crystal	case	theory	remark	result
monoclinic HfO$_2$($\bar{1}$11), initially bare, with 10.7 HCl per nm² added	recoil ejection of HCl from the surface, 0.4301 eV recoil of HCl as a whole along the outward surface normal, no covalent bonds to the surface, Cl 2.95 Å below the highest atom, 1.31 nm² cell, 0 K, single trajectory	r2SCAN molecular dynamics	may be off, as the trajectory didn't conserve energy well	force pulling the HCl fragment back toward the surface at 292.3 fs 0.05 eV/Å; force pulling the HCl fragment back toward the surface at 347.8 fs 0.04 eV/Å; force pulling the HCl fragment back toward the surface at 406.3 fs 0.03 eV/Å
sapphire (aluminum(III) oxide)	substitutional C impurity at the O site, spin state with total moment 1 μB for defect charge -1 and 0 μB for defect charge -2, metastable form of the defect at charge -2	r²SCAN	such values missed their lab check	FWHM at 0 K of the luminescence from electron capture by a centre of charge -1 0.75 eV; emission bandwidth at 0 K for hole capture by a center of charge -2 0.76 eV